DFT results

Crystal & Space group & Theory & Density [g/cm³] & Energy above competing phases [meV/atom] & Cohesive energy [eV/atom] & States at Fermi level [per eV per atom] \\
\hline
Sr2Zn3Si & Imm2 & r²SCAN & 4.54 & 40 & 2.45 & 0.68 \\